DFT results

Crystal & Space group & Case & Method & Remark & Net spin on the atom (in its Voronoi cell) [electrons] \\
\hline
4H-SiC & - & chlorine-magnesium pair (ClC–MgSi), 4H polytype, charge 0, spin 1/2, on the hexagonal site of C and the quasi-cubic site of Si, about C1 symmetry, nucleus: Si with 4 C at 1.88 to 1.89 Å and 1 Si at 2.61 Å, 2.61 Å from the atom with the most spin & r2SCAN on HSE06 geometries & - & 0.054 \\
monoclinic HfO2 & P21/c & Ti on Hf's site next to interstitial O, charge -1, spin 1/2, about C1 symmetry, nucleus: Hf with 8 O at 2.06 to 2.31 Å, 2.18 Å from the atom with the most spin & DD-PBE0 on HSE06 geometries & this charge is never the stable one & -0.012 \\